Calculated properties

[optB88-vdW//r²SCAN+rVV10] amorphous HfO2 with 6.7 OH per nm², reaction C4H10O3P* + H* → C4H10 + HO3P* at a full inhibitor layer of butylphosphonic acid (bound by BuPO3H2 + OH* → PC4H10O3* + H2O; 3.3 per nm²), 1.19 nm² cell (remark: r2SCAN+rVV10 missed its lab check on layers' densities and losses; one patch of a glass that a learned potential made; other bonds change too): activation barrier = 3.36 eV, reaction energy to the adsorbed products = 2.15 eV, overall reaction energy to the desorbed, non-interacting products = 2.86 eV, reaction energy for desorption of the gaseous product = 0.71 eV
[rev-vdW-DF2//r²SCAN+rVV10] amorphous SiO2 (4.1 OH/nm²), etch step (*O)3Si(OH) + HBr(g) → (*O)3SiBr + H2O(g) (HBr replacing OH), Si site with initial Si–O bond lengths of 1.59, 1.61, 1.64 and 1.65 Å, cell area 1.45 nm² (remark: r2SCAN+rVV10 missed its lab check on barriers; a lower path may exist; one patch of a glass that a learned potential made; one site of one small amorphous model; the surface is metastable, as it has a lower form): activation barrier relative to the adsorbed state = 1.38 eV, ΔETS (relative to the separated reactants) = 0.94 eV, reverse barrier from the adsorbed products = 0.53 eV, overall barrier height with desorption, max(Ej − Ei) for state j after state i = 1.38 eV
[RPBE//r²SCAN+rVV10] H-covered GaN(000-1), reaction H* + H* → H2(g) (recombinative desorption) at two neighbouring top atoms (N-H and N-H), H on three top atoms in four, 1.05 nm² cell (remark: r2SCAN+rVV10 missed its lab check on barriers; a lower path may exist; a spin crossing wasn't calculated; an unconfirmed saddle; its electronic state is in doubt): activation energy = 5.19 eV, reverse barrier from the adsorbed products = 0.62 eV
[HSE06-D3(BJ)//r²SCAN+rVV10] H-covered Si(110), reaction SiH4(g) + H* → SiH3* + H2(g) (exchange with a surface group; the molecule's Si atom gives one of its own H atoms to the leaving group, and takes the surface's) at a surface Si atom, 1.25 nm² supercell (remark: not checked against measurements): activation barrier relative to the adsorbed state = 2.38 eV, energy of the transition state above the separated reactants = 2.18 eV, reverse barrier from the adsorbed products = 2.40 eV, overall kinetic barrier for reaction and desorption (largest cumulative climb between any state and a later one) = 2.38 eV
[HSE06-D3(BJ)//r²SCAN+rVV10] β-Si3N4(0001) surface with 6.0 NH2 and 6.0 NH groups per nm², etch step (*N)2(*NH)Si(NH2) + COF2(g) → (*N)2(*NH)SiF + NH2(COF)(g) (COF2 replacing NH2), 1.50 nm² supercell (remark: r2SCAN+rVV10 missed its lab check on barriers; a barrierless path may exist): activation barrier relative to the adsorbed state = 0.67 eV, ΔETS (relative to the separated reactants) = 0.15 eV, reverse barrier from the adsorbed products = 2.41 eV, overall barrier height with desorption, max(Ej − Ei) for state j after state i = 0.71 eV
[RPBE//r²SCAN+rVV10] H-covered Si(001)-2×1, reaction H* + H* → H2(g) (recombinative desorption) at facing atoms of two dimer rows (Si-H and Ge-H), 2.36 nm² cell (remark: r2SCAN+rVV10 missed its lab check on barriers; the path was followed in a higher electronic state): activation energy = 2.11 eV, reverse barrier from the adsorbed products = 0.26 eV
[optB88-vdW//r²SCAN+rVV10] bare TiN(100) surface, reaction [C4H9O3P]H* + MoF6 → [C4H9O3P]MoF5* + HF at a full inhibitor layer of butylphosphonic acid (bound by BuPO3H2 → PC4H10O3* + ½ H2; 5.6 per nm²), surface cell area 1.78 nm² (remark: not checked against measurements; from a constrained structure, not a true saddle; its electronic state is in doubt; the adsorbed precursor is ionized, so this holds only at about one per cell): activation energy from the adsorbed state = 4.44 eV
[rev-vdW-DF2//r²SCAN+rVV10] clean Cu(111), reaction HfCp(NMe2)3 → C11H22HfN3* + H* (by C-H scission; HfCp(NMe2)3 = (cyclopentadienyl)tris(dimethylamido)hafnium) at a full inhibitor layer of CF3COOH (bound by CF3COOH → C2O2F3* + ½ H2; 6.1 per nm²), less one molecule per cell,, surface cell area 1.48 nm² (remark: not checked against measurements; an unconfirmed saddle; the adsorbed precursor is ionized, so this holds only at about one per cell; the inhibitors move aside, over an unknown barrier): activation energy from the adsorbed state = 1.15 eV
[rev-vdW-DF2//r²SCAN+rVV10] bare Pt(111), reaction Mo(NMe2)4 → Mo(NMe2)3* + NMe2* (Mo(NMe2)4 = tetrakis(dimethylamido)molybdenum), 1.07 nm² cell (remark: r2SCAN+rVV10 missed its lab check on barriers; a higher saddle may lie on the way; crowded by its periodic images; its electronic state is in doubt; other bonds change too): activation energy from the adsorbed state = 0.61 eV, saddle-point energy relative to the isolated reactants = -2.91 eV
[optB88-vdW//r²SCAN+rVV10] clean W(110), reaction MoCl5 → MoCl4* + Cl* at a full inhibitor layer of trimethoxy(propyl)silane (bound by Si(nPr)(OMe)3 → SiC5H13O2* + CH2O* + ½ H2; 2.0 per nm²), less one molecule per cell,, surface cell area 1.48 nm² (remark: not checked against measurements; from a constrained structure, not a true saddle; its electronic state is in doubt; other bonds change too; the reference layer relaxed to a lower form): activation energy from the adsorbed state = 0.57 eV
[optB88-vdW//r²SCAN+rVV10] clean Ru(0001), reaction C5H14NSi* + H2 → SiMe3(NMe2) + H* at a full inhibitor layer of (dimethylamino)trimethylsilane (bound by SiMe3(NMe2) → SiC5H14N* + ½ H2; 1.9 per nm²), surface cell area 1.57 nm² (remark: r2SCAN+rVV10 missed its lab check on layers' densities and losses; a barrierless path may exist; includes a rearrangement of the surface; the adsorbed molecule has a nearly broken bond): activation energy from the adsorbed state = 0.21 eV
[r²SCAN+rVV10] OH-terminated amorphous TiO2 (4.1 OH nm⁻²), reaction C2H5O* + H2 → EtOH + H* at a full inhibitor layer of ethanol (bound by EtOH + OH* → C2H5O* + H2O; 4.1 per nm²), surface cell area 1.46 nm² (remark: this method missed its lab check on layers' densities and losses; one patch of a glass that a learned potential made): activation energy from the adsorbed state = 1.35 eV, saddle-point energy relative to the isolated reactants = 1.26 eV, final-state energy with products adsorbed, relative to reactants at infinite separation = 1.05 eV, ΔEr for non-interacting reactants going to non-interacting products = 1.56 eV, reaction energy for desorption of the gaseous product = 0.51 eV